Computed values

Calculations on the breaking of the silicon–silicon bond in SiH2(OH)-Si(SiH3)2GeH3 (a molecular model of SiGe) by the F⁻ ion in water (associative pathway, 3 additional explicit waters, etchant concentration 1 mol/L) with r2SCAN-D4/SMD//B3LYP-D4 (remark: this method missed its lab check; the change with temperature is unreliable) yield a log10 of the Eyring rate constant per bond (s⁻¹) at 80 °C and 1 M etchant of 6.3.

With r2SCAN-D4/SMD//B3LYP-D4, we obtain for the NH3-assisted Mo-O hydrolysis step in aqueous etching of MoO3 (modeled by the MoO2(OH)-OMoO2OH cluster) (reactants plus 3 explicit H2O, etchant conc. 1 M, hydrolysis route) (remark: this method missed its lab check; the change with temperature is unreliable; the metal has fewer neighbors than in many solids, so may react far more easily than its film; the metal may hold too few waters; ωB97M-V's barriers on metals are below measured ones; forms with a further bridge, which can be much lower, were left out) a log10 of the Eyring rate constant per bond (s⁻¹) at 80 °C and 1 M etchant of 8.0.

Calculations on the aqueous oxidation of the Ge-Sn bond of Ge(OH)3-SnH3 (a cluster model of GeSn) by H2O2 (3 further explicit waters, etchant at 1 mol/L, multistep oxidation) with r2SCAN-D4/SMD//B3LYP-D4 (remark: this method missed its lab check; the change with temperature is unreliable) yield a log10 of the Eyring rate constant per bond (s⁻¹) at 80 °C and 1 M etchant of 1.0.

With LC-ωPBE-D3(BJ)/SMD//B3LYP-D4, we obtain for the aqueous cleavage of the Si-N bond of Si(OH)2-NH in the ring Si(OH)2NH(SiH2NH) (a cluster model of silicon nitride) by F⁻ (associative pathway, 3 additional explicit waters, etchant concentration 1 mol/L) (remark: this method missed its lab check; the change with temperature is unreliable; ωB97M-V's Si-N barriers are far below those from measured etch rates) a log10 of the Eyring rate constant per bond (s⁻¹) at 80 °C and 1 M etchant of 5.1.

With r2SCAN-D4/SMD//B3LYP-D4, we obtain for the aqueous cleavage of the Ge-H bond of GeH(GeH3)2-H (a cluster model of germanium) by two HF (explicit solvation by 3 extra waters, 1 molar etchant in preassociated form, direct channel, not via an adduct) (remark: this method missed its lab check; the change with temperature is unreliable; ωB97M-V's barriers for Ge and SiGe are far above those from measured etch rates) a lg(k/s⁻¹) per bond from Eyring theory at 80 °C and c(preassociated etchant) = 1 mol/L of -7.1.

With PBE0-D3(BJ)/SMD//B3LYP-D4, we obtain for the aqueous cleavage of the Ti-N bond of Ti(OH)3-NHTi(OH)3 (a cluster model of the oxidised surface of a nitride of Ti) by water (helped by NH3) (reactants plus 3 explicit H2O, etchant conc. 1 M, hydrolysis route) (remark: this method missed its lab check; the change with temperature is unreliable; the metal has fewer neighbors than in many solids, so may react far more easily than its film; the metal may hold too few waters; ωB97M-V's barriers on metals are below measured ones; forms with a further bridge, which can be much lower, were left out) a log10 of the Eyring rate constant per bond (s⁻¹) at 80 °C and 1 M etchant of 8.7.

Calculations on the aqueous cleavage of the Si-N bond of Si(OH)3-NHSiH3 (a cluster model of silicon nitride) by HF2⁻ with NH4⁺ (3 further explicit waters, etchant at 1 mol/L, its parts already together, associative path) with r2SCAN-D4/SMD//B3LYP-D4 (remark: this method missed its lab check; the change with temperature is unreliable; ωB97M-V's Si-N barriers are far below those from measured etch rates) yield a lg(k/s⁻¹) per bond from Eyring theory at 80 °C and c(preassociated etchant) = 1 mol/L of 4.3.

With LC-ωPBE-D3(BJ)/SMD//B3LYP-D4, we obtain for the InCl2(H2O)-SbH2 + H2O2 reaction in water (In–Sb bond oxidation, cluster model of InSb) (3 extra explicit H2O, [etchant] = 1 M, multistep oxidation pathway) (remark: this method missed its lab check; the change with temperature is unreliable; B3LYP-D4 and ωB97M-V disagree, so the saddle may be misplaced; the metal has fewer neighbors than in many solids, so may react far more easily than its film; the metal may hold too few waters; ωB97M-V's barriers on metals are below measured ones) a log10 of the Eyring rate constant per bond (s⁻¹) at 80 °C and 1 M etchant of -9.0.

With r2SCAN-D4/SMD//B3LYP-D4, we obtain for the aqueous cleavage of the Si-C bond of Si(OH)3-CH2NH2 (a cluster model of a low-k film, as made or after a plasma) by water (associative reaction in pure water with 3 more waters included explicitly) (remark: this method missed its lab check; the change with temperature is unreliable) a log10 of the reaction rate per bond in 1/s from the Eyring equation for pure water at 80 °C of -2.6 and a log10 of the reaction rate per bond in 1/s from the Eyring equation for pure water at 160 °C of -1.2.

Calculations on H3O⁺-mediated Ge–O bond hydrolysis in Ge(OH)2F–OGe(OH)3 (GeO2 cluster model) in aqueous solution (associative pathway, 3 additional explicit waters, etchant concentration 1 mol/L) with LC-ωPBE-D3(BJ)/SMD//B3LYP-D4 (remark: this method missed its lab check; the change with temperature is unreliable; probably too high, as the hydronium must stay beside the bond) yield a log10 of the Eyring rate constant per bond (s⁻¹) at 80 °C and 1 M etchant of 3.0 and a log10 of the Eyring rate constant per bond (s⁻¹) at 160 °C and 1 M etchant of 2.6.

With LC-ωPBE-D3(BJ)/SMD//B3LYP-D4, we obtain for the aqueous cleavage of the Si-Si bond of Si(SiH3)2(OH)-SiH3 (a cluster model of silicon) by HF (1 further explicit water, etchant at 1 mol/L, associative path) (remark: this method missed its lab check; the change with temperature is unreliable; a lower path may exist) a log10 of the Eyring rate constant per bond (s⁻¹) at 80 °C and 1 M etchant of -12.5.

With ωB97M-V/C-PCM//B3LYP-D4, we obtain for the splitting of the Si–Si bond of the Si model cluster Si(SiH3)(OH)2-SiH3 by HF acting with HCl under aqueous conditions (associative route in 1 M pre-associated etchant with 3 extra explicit solvent waters) (remark: this method missed its lab check; the change with temperature is unreliable) a lg(k/s⁻¹) per bond from Eyring theory at 80 °C and c(preassociated etchant) = 1 mol/L of -3.8.

Calculations on the aqueous cleavage of the Si-H bond of Si(OSiH3)3-H (a cluster model of silicon's native oxide) by water (helped by HF) (associative pathway, 3 additional explicit waters, etchant concentration 1 mol/L) with PBE0-D3(BJ)/SMD//B3LYP-D4 (remark: this method missed its lab check; the change with temperature is unreliable) yield a log10 of the Eyring rate constant per bond (s⁻¹) at 80 °C and 1 M etchant of -5.1.

With ωB97M-V/C-PCM//B3LYP-D4, we obtain for H3O⁺-assisted hydrolysis of Si(CH3)2F–OSiH3 (a cluster mimicking low-k organosilica) at the Si–O bond in water (associative pathway, 3 additional explicit waters, etchant concentration 1 mol/L) (remark: this method missed its lab check; the change with temperature is unreliable; probably too high, as the hydronium must stay beside the bond) a log10 of the Eyring rate constant per bond (s⁻¹) at 80 °C and 1 M etchant of -2.9 and a log10 of the Eyring rate constant per bond (s⁻¹) at 160 °C and 1 M etchant of -1.7.

Calculations on the cleavage of the Si–Ge bond by aqueous F⁻ in the Si(GeH3)F2-GeH3 cluster model of SiGe (associative pathway, 3 additional explicit waters, etchant concentration 1 mol/L) with r2SCAN-D4/SMD//B3LYP-D4 (remark: this method missed its lab check; the change with temperature is unreliable; ωB97M-V's barriers for Ge and SiGe are far above those from measured etch rates) yield a log10 of the Eyring rate constant per bond (s⁻¹) at 80 °C and 1 M etchant of 5.8.

With LC-ωPBE-D3(BJ)/SMD//B3LYP-D4, we obtain for the Ge–H oxidation reaction of GeH(GeH3)2-H (a model cluster for germanium) with the HO2⁻ ion in aqueous solution (3 additional explicit water molecules, 1 M etchant, single-step oxidation) (remark: this method missed its lab check; the change with temperature is unreliable; B3LYP-D4 and ωB97M-V disagree, so the saddle may be misplaced; ωB97M-V's barriers for Ge and SiGe are far above those from measured etch rates) a log10 of the Eyring rate constant per bond (s⁻¹) at 80 °C and 1 M etchant of -11.8.

With LC-ωPBE-D3(BJ)/SMD//B3LYP-D4, we obtain for the aqueous cleavage of the Si-N bond of SiF3-NHSiH3 (a cluster model of silicon nitride) by H3PO4 with H3O⁺ (3 further explicit waters, etchant at 1 mol/L, its parts already together, associative path) (remark: this method missed its lab check; the change with temperature is unreliable; ωB97M-V's Si-N barriers are far below those from measured etch rates) a lg(k/s⁻¹) per bond from Eyring theory at 80 °C and c(preassociated etchant) = 1 mol/L of 4.3 and a lg(k/s⁻¹) per bond from Eyring theory at 160 °C and c(preassociated etchant) = 1 mol/L of 6.1.

Calculations on the aqueous cleavage of the Si-O bond of Si(OSiH3)F2-OSiH3 (a cluster model of SiO2) by HF (3 further explicit waters, etchant at 1 mol/L, associative path) with DLPNO-CCSD(T)/CBS//B3LYP-D4 plus ωB97M-V/SMD solvation (remark: this method missed its lab check; the change with temperature is unreliable) yield a log10 of the Eyring rate constant per bond (s⁻¹) at 80 °C and 1 M etchant of 3.5.

With PBE0-D3(BJ)/SMD//B3LYP-D4, we obtain for the aqueous cleavage of the B-O bond of BF2-OSi(OH)3 (a cluster model of borosilicate glass) by HF with H3O⁺ (3 further explicit waters, etchant at 1 mol/L, its parts already together, associative path) (remark: this method missed its lab check; the change with temperature is unreliable; rough, as its top isn't a saddle) a lg(k/s⁻¹) per bond from Eyring theory at 80 °C and c(preassociated etchant) = 1 mol/L of 3.5.

Calculations on the aqueous cleavage of the Si-O bond of Si(OH)2F-OSi(OH)3 (a cluster model of SiO2) by OH⁻ (1 further explicit water, etchant at 1 mol/L, associative path) with PBE0-D3(BJ)/SMD//B3LYP-D4 (remark: this method missed its lab check; the change with temperature is unreliable; with so few waters the separated reactants lie too high, so the etchant seems too reactive) yield a log10 of the Eyring rate constant per bond (s⁻¹) at 80 °C and 1 M etchant of 6.1.

With ωB97M-V/C-PCM//B3LYP-D4, we obtain for the SiH(NH2)2–NHSiH3 + HF/H3O⁺ reaction in water (Si–N cleavage, cluster model of H-rich nitride or polysilazane) (associative route in 1 M pre-associated etchant with 3 extra explicit solvent waters) (remark: this method missed its lab check; the change with temperature is unreliable; probably overstates the barrier, as another protonated group would leave first; ωB97M-V's Si-N barriers are far below those from measured etch rates) a lg(k/s⁻¹) per bond from Eyring theory at 80 °C and c(preassociated etchant) = 1 mol/L of 7.6.

Calculations on the aqueous cleavage of the Si-Si bond of SiH(NH2)2-SiH3 (a cluster model of silicon-rich nitride) by HF2⁻ (associative pathway, 3 additional explicit waters, etchant concentration 1 mol/L) with PBE0-D3(BJ)/SMD//B3LYP-D4 (remark: this method missed its lab check; the change with temperature is unreliable; probably overstates the barrier, as another protonated group would leave first) yield a log10 of the Eyring rate constant per bond (s⁻¹) at 80 °C and 1 M etchant of 2.9.

Calculations on the aqueous cleavage of the Si-O bond of Si(CH2Cl)(OH)2-OSiH3 (a cluster model of a low-k film or a silane's monolayer) by HF (associative pathway, 3 additional explicit waters, etchant concentration 1 mol/L) with ωB97M-V/C-PCM//B3LYP-D4 (remark: this method missed its lab check; the change with temperature is unreliable) yield a log10 of the Eyring rate constant per bond (s⁻¹) at 80 °C and 1 M etchant of 1.4.

With ωB97M-V/C-PCM//B3LYP-D4, we obtain for aqueous Si-O scission with the HF/H3O⁺ pair as the etchant (Si(OH)F2-OSiH3 cluster for SiO2) (associative route in 1 M pre-associated etchant with 3 extra explicit solvent waters) (remark: this method missed its lab check; the change with temperature is unreliable) a lg(k/s⁻¹) per bond from Eyring theory at 80 °C and c(preassociated etchant) = 1 mol/L of 2.7.

Calculations on the reaction of the HF2⁻ anion with Ge(SiH3)(OH)2–SiH3 (model compound for SiGe) that cleaves the Ge–Si linkage in water (no further explicit waters, etchant at 1 mol/L, associative path) with r2SCAN-D4/SMD//B3LYP-D4 (remark: this method missed its lab check; the change with temperature is unreliable; with so few waters the separated reactants lie too high, so the etchant seems too reactive; ωB97M-V's barriers for Ge and SiGe are far above those from measured etch rates) yield a log10 of the Eyring rate constant per bond (s⁻¹) at 80 °C and 1 M etchant of -4.9.

Calculations on Si–Si bond cleavage by aqueous OH⁻ at the (100)-like Si(OH)F-Si edge site of the H-terminated Si10 cage cluster (associative pathway, 3 additional explicit waters, etchant concentration 1 mol/L) with PBE0-D3(BJ)/SMD//B3LYP-D4 (remark: this method missed its lab check; the change with temperature is unreliable) yield a log10 of the Eyring rate constant per bond (s⁻¹) at 80 °C and 1 M etchant of 2.7.

With LC-ωPBE-D3(BJ)/SMD//B3LYP-D4, we obtain for the aqueous cleavage of the Si-O bond of Si(OH)3-OSi(OH)3 (a cluster model of SiO2) by OH⁻ (2 further explicit waters, etchant at 1 mol/L, associative path) (remark: this method missed its lab check; the change with temperature is unreliable) a log10 of the Eyring rate constant per bond (s⁻¹) at 80 °C and 1 M etchant of 6.3.

With PBE0-D3(BJ)/SMD//B3LYP-D4, we obtain for the aqueous cleavage of the In-O bond of In(OH)2(H2O)-OSn(OH)3 (a cluster model of an oxide of In, Ga, Zn or Sn, such as IGZO or ITO) by HF2⁻ (3 further explicit waters, etchant at 1 mol/L, a path on which the metal first binds the new group) (remark: this method missed its lab check; the change with temperature is unreliable; rough, as its top isn't a saddle; the metal has fewer neighbors than in many solids, so may react far more easily than its film; the metal may hold too few waters; ωB97M-V's barriers on metals are below measured ones; forms with a further bridge, which can be much lower, were left out) a log10 of the Eyring rate constant per bond (s⁻¹) at 80 °C and 1 M etchant of 8.5.

With LC-ωPBE-D3(BJ)/SMD//B3LYP-D4, we obtain for aqueous-phase oxidation of the germanium–hydrogen bond of Ge(GeH3)2(OH)-H, a cluster representing germanium, by peroxyacetic acid (3 additional explicit water molecules, 1 M etchant, single-step oxidation) (remark: this method missed its lab check; the change with temperature is unreliable; B3LYP-D4 and ωB97M-V disagree, so the saddle may be misplaced; ωB97M-V's barriers for Ge and SiGe are far above those from measured etch rates) a log10 of the Eyring rate constant per bond (s⁻¹) at 80 °C and 1 M etchant of -8.2.

With ωB97M-V/C-PCM//B3LYP-D4, we obtain for the aqueous cleavage of the Sn-O bond of Sn(OH)3-OZn(OH)(H2O)2 (a cluster model of an oxide of In, Ga, Zn or Sn, such as IGZO or ITO) by HF (3 further explicit waters, etchant at 1 mol/L, a path on which the metal first binds the new group) (remark: this method missed its lab check; the change with temperature is unreliable; the metal has fewer neighbors than in many solids, so may react far more easily than its film; the metal may hold too few waters; ωB97M-V's barriers on metals are below measured ones; forms with a further bridge, which can be much lower, were left out) a log10 of the Eyring rate constant per bond (s⁻¹) at 80 °C and 1 M etchant of 2.3.

Calculations on the aqueous cleavage of the Si-Si bond of SiF-Si at a corner of a ten-atom cage cut from silicon and capped with H, as on a (111) face (a cluster model of silicon) by water (associative reaction in pure water with 3 more waters included explicitly) with PBE0-D3(BJ)/SMD//B3LYP-D4 (remark: this method missed its lab check; the change with temperature is unreliable; a lower path may exist) yield a log10 of the reaction rate per bond in 1/s from the Eyring equation for pure water at 80 °C of -4.1 and a log10 of the reaction rate per bond in 1/s from the Eyring equation for pure water at 160 °C of -2.4.

With LC-ωPBE-D3(BJ)/SMD//B3LYP-D4, we obtain for the breaking of the germanium–germanium bond in GeH(GeH3)(SiH3)-GeH3 (a molecular model of SiGe) by the F⁻ ion in water (explicit solvation by 3 extra waters, 1 molar etchant, direct channel, not via an adduct) (remark: this method missed its lab check; the change with temperature is unreliable; ωB97M-V's barriers for Ge and SiGe are far above those from measured etch rates) a log10 of the Eyring rate constant per bond (s⁻¹) at 80 °C and 1 M etchant of -15.0.